First-principles data

L12 NbRu3 in Pm-3m, As substituting for Nb, 1 in 8; hybrid DFT (HSE06); density of states within about 0.4 eV of the Fermi level: 0.810 states/eV per atom
ZrFeP in Pnma, orthorhombic; hybrid DFT (HSE06); density of states within about 0.4 eV of the Fermi level: 0.459 states/eV per atom
Sc3Cu2In in P4/mmm, tetragonal; BLYP; density of states within about 0.4 eV of the Fermi level: 0.882 states/eV per atom
WMoRh2Co4 in Amm2, orthorhombic; optPBE-vdW; density of states within about 0.4 eV of the Fermi level: 0.839 states/eV per atom; spin polarisation near the Fermi level: -2.62 %; largest spin moment on one atom: 0.506 μB
B2 RhIn, Rh-site Nb, on 1 of 16 sublattice sites; GAM; density of states within about 0.4 eV of the Fermi level: 0.546 states/eV per atom
W3RhB3 in Cmcm, orthorhombic, neutral W vacancy (4-fold site), 42-site supercell; r2SCAN+SOC; density of states within about 0.4 eV of the Fermi level: 0.383 states/eV per atom
La4Ir3Cu in Pmm2, orthorhombic, neutral Ir vacancy (site 1 of 3), 32-site supercell; optB88-vdW; density of states within about 0.4 eV of the Fermi level: 0.629 states/eV per atom
Y2Zn2In in P4/mbm; MS-PBEl; density of states within about 0.4 eV of the Fermi level: 0.710 states/eV per atom
TaNbW6 in P4/mmm, tetragonal, neutral Ta vacancy, 32-site supercell; r2SCAN+rVV10; density of states within about 0.4 eV of the Fermi level: 0.514 states/eV per atom
Zr2TiIn in P4/mmm, Nb substituting for Zr, 1 in 16; hybrid DFT (HSE06); density of states within about 0.4 eV of the Fermi level: 0.797 states/eV per atom
Ni2CuAl2 in R3m, rhombohedral, neutral Ni on the Cu site, 35-site supercell; DFT (PBEsol); density of states within about 0.4 eV of the Fermi level: 0.575 states/eV per atom
Pd3Bi2S2 in I213; DFT (PBEsol); density of states within about 0.4 eV of the Fermi level: 0.282 states/eV per atom